Computed values

At the EAM (force field) level, AgPt3Au2 (space group C2) shows a transverse speed of sound in a polycrystal of 1.510 km/s and an elastic Debye temperature of 203.7 K. At the DFT (PBEsol) level, Mg$_2$N$_4$SiSn(1 0 0) surface (space group I-4) (thickness t = 9.4 Å) shows an electron affinity of 5.07 eV. According to r2SCAN meta-GGA, a Cd dopant on a Bi site in Al$_2$BiO$_6$Sc (space group R3) (site fraction 1/4) has a lattice constant a of 5.207 Å, a lattice constant c of 13.13 Å, a mean distance from the doped site to its 6 nearest neighbours of 2.375 Å and a change in volume per atom of -1.214 %. When AlN (P63mc) is measured, the ionisation energy is 9.5 eV (air-exposed epitaxial film, unchanged after sputter and anneal, synchrotron ARUPS). According to PBE+D3(BJ), layered hexagonal AlN(10-10) surface (space group P6$_3$/mmc) (thickness t = 8.6 Å) has an ionization potential of 4.79 eV. According to DFT (PBEsol), a neutral vacancy on the In sublattice in CuInO$_4$Sn (space group Imma) (28-atom host supercell, chemical potentials taken from the elemental phases) has a defect formation energy of 3.67 eV. According to HSE06@PBE, GeO$_4$Si(0 1 0) surface (space group P2$_1$/c) (thickness t = 4.3 Å) has a calculated smallest direct gap of 4.969 eV. At the HSE06 hybrid DFT level, Al$_6$As$_2$GaP$_5$ (space group R3m) shows a calculated widest gap near the Fermi level of 1.977 eV and a calculated gap between filled and empty levels of 1.977 eV. At the DFT (PBE) level, MoPt2-type VPt2 (space group Immm) shows a density of states within about 0.2 eV of the Fermi level of 0.712 states/eV per atom and a mean Fermi velocity of 4.500 10⁵ m/s. According to DFT (PBEsol), the (001) surface of Ni2GeSi (space group P21/m) (17.0 Å film) has a surface energy of 1.65 J/m². According to DFT (PBEsol), LiS$_2$Y(11-20) surface (space group R-3m) (thickness t = 5.8 Å) has an electron affinity of 3.24 eV. At the r2SCAN meta-GGA level, B$_2$BeMg$_2$O$_6$ (space group Pnn2) (remark: doubtful: it includes the strain energy of another functional's geometry) shows an energy of mixing from Mg3B2O6 and Be3B2O6 in the Pnnm structure of 70.11 meV/atom. At the rVV10 level, a freestanding sheet of Cl$_4$FeMn (space group C2/m) (1 layer thick) shows a calculated band gap of 0.00 eV.